DFT results

trigonal Bi4 Ge1 S7 [P-3m1, #164]; HSE06; computed direct gap E_g^dir: 1.26 eV; computed SOC-corrected band gap: 0.67 eV; computed min. direct gap (incl. SOC): 0.67 eV
monoclinic Am1 La2 O5 [C2/c, #15]; HSE06; computed direct gap E_g^dir: 2.66 eV
trigonal Ac2 F1 N1 O1 [P3m1, #156]; HSE06; computed direct gap E_g^dir: 3.44 eV; computed SOC-corrected band gap: 2.67 eV; computed min. direct gap (incl. SOC): 3.42 eV
monoclinic Cl6 Pb2 Pd1 [P21/c, #14]; HSE06; computed direct gap E_g^dir: 2.98 eV; computed SOC-corrected band gap: 2.83 eV; computed min. direct gap (incl. SOC): 2.94 eV
rhombohedral Fr2 O12 Te3 Zr1 [R-3m, #166]; HSE06; computed direct gap E_g^dir: 3.94 eV; computed SOC-corrected band gap: 3.46 eV; computed min. direct gap (incl. SOC): 3.91 eV
tetragonal Br7 Cs3 Sr2 [I4/mmm, #139]; HSE06; computed direct gap E_g^dir: 5.58 eV; computed SOC-corrected band gap: 5.36 eV
hexagonal Cr1 F4 Fr1 [P-62m, #189]; HSE06; computed direct gap E_g^dir: 5.04 eV; computed SOC-corrected band gap: 5.03 eV
monoclinic CaAl2O4 (monocalcium aluminate) [P21/m, #11]; GW (G₀W₀@r2SCAN); computed direct gap E_g^dir: 8.22 eV; quasi-particle pole strength at the valence band top: 0.82; quasiparticle residue at the bottom of the conduction band: 0.86
monoclinic Cl6 Co1 Zn2 [C2/c, #15]; HSE06; computed direct gap E_g^dir: 4.73 eV
trigonal ordered Cs1.5Rb1.5Bi [P3m1, #156]; HSE06; computed direct gap E_g^dir: 0.54 eV; computed SOC-corrected band gap: 0.05 eV; computed min. direct gap (incl. SOC): 0.05 eV
triclinic C11H14ClNO3S [P-1, #2]; HSE06; computed direct gap E_g^dir: 4.95 eV; computed SOC-corrected band gap: 4.93 eV
rhombohedral K2 Rb2 Sb2 Zn1 [R-3m, #166]; r2SCAN+rVV10; computed direct gap E_g^dir: 1.35 eV; computed SOC-corrected band gap: 1.20 eV
orthorhombic Al1 O1 S1 Tl1 [Pca21, #29]; HSE06; computed direct gap E_g^dir: 2.12 eV; computed SOC-corrected band gap: 1.82 eV; computed min. direct gap (incl. SOC): 1.94 eV
triclinic Ac1 Na1 O8 S2 [P-1, #2]; HSE06; computed direct gap E_g^dir: 7.83 eV; computed SOC-corrected band gap: 7.79 eV; computed min. direct gap (incl. SOC): 7.83 eV
monoclinic Cs2 K1 Pa3 S8 [Cm, #8]; HSE06; computed direct gap E_g^dir: 0.78 eV
rhombohedral Br6 Pu1 Tl1 [R-3, #148]; HSE06; computed direct gap E_g^dir: 1.45 eV